Calculated properties

Q: What does DFT (r2SCAN) give for the (107) surface of ScNb13N (P4/mmm)?
A: The γ$_{surf}$ is 2.2 J/m².

Q: What does DFT (r2SCAN) give for the (10-1) surface of Na3YSi6O15 (C2/m) (another cut)?
A: The γ$_{surf}$ is 1.4 J/m².

Task: estimate the DFT-PBEsol result for a (0001)-oriented surface of La$_2$NaSi$_2$SBr (R3m).
Answer: γ$_{surf}$ 0.3 J/m²

Task: estimate the DFT (r2SCAN) result for a (110)-oriented surface of Pb$_3$Lu$_5$Ge (C2/m).
Answer: γ$_{surf}$ 1.1 J/m²

Q: What does r2SCAN+rVV10 give for the (110) surface of ZnIn2GeN4 (Pmn21)?
A: The γ$_{surf}$ is 1.6 J/m².

Q: What does r2SCAN+rVV10 give for the (211) surface of In3GeO6 (Ia-3) (remark: perhaps lowered by a distortion)?
A: The γ$_{surf}$ is 0.7 J/m².

Q: What does r2SCAN+rVV10 give for the (110) surface of Zn11(CN2)10(OH)F (Imm2) (remark: may be polar)?
A: The γ$_{surf}$ is 0.8 J/m².

Task: estimate the r2SCAN+rVV10 result for a (01$\bar{1}$8)-oriented surface of In$_2$CsSbAs (R$\bar{3}$m).
Answer: γ$_{surf}$ 0.3 J/m²

Task: estimate the DFT (r2SCAN) result for a (100)-oriented surface of Fe$_5$Ti$_4$Sb$_4$ (P$\bar{4}$3m).
Answer: γ$_{surf}$ 1.5 J/m²

Task: estimate the DFT (r2SCAN) result for a (310)-oriented surface of Ti$_2$GeO$_6$ (Pbcn).
Answer: γ$_{surf}$ 1.1 J/m²

Task: estimate the r2SCAN+rVV10 result for a (10$\bar{2}$)-oriented surface of Ag$_2$NOF$_7$ (P1).
Answer: γ$_{surf}$ 0.2 J/m²

Task: estimate the r2SCAN+rVV10 result for a (110)-oriented surface of CuNdCsTe$_3$ (Cmcm) (remark: perhaps lowered by a distortion).
Answer: γ$_{surf}$ 0.4 J/m²